Simulation summary

SnSe2O6 in P2_1/c, no. 14, +1.2% equibiaxial strain in (100); SevenNet-l3i5 (machine-learned potential); wavenumber of the lowest-lying optical phonon at the Brillouin zone centre (negative if imaginary): 23.00 1/cm
Ta2Nb3C2N3 in P-6m2, no. 187; DFT (PBEsol); volume: 10.9 Å³/atom
NbW3S8 in R-3m, no. 166; r2SCAN+D3(BJ) (remark: doubtful: the cell and its end members may not have kept one structure); alloy formation enthalpy from the R-3m parent compounds NbS2 and WS2: -7.391 meV per atom
Fr6Se2IBr in P-6m2, -2% biaxial strain in the (0001) plane; DFT (PBEsol) (remark: without LO-TO splitting); highest-frequency Γ mode without LO–TO splitting: 144 1/cm
HfNiSi4 in R-3m; PET-OMat-S (machine-learned potential); compression modulus: 132 GPa
NaCd2InS4 in I-42m, no. 121; DFT (PBEsol); CBM effective mass: 0.18 m_0
MnCo in Pmma, no. 51; optB88-vdW; volume: 10.3 Å³/atom
Fe2Pd in Cmmm, no. 65; HISS (remark: doubtful: the run may have ended in a false, metastable or unconverged electronic or spin state); wavenumber of the lowest-lying optical phonon at the Brillouin zone centre (negative if imaginary): -427.9 1/cm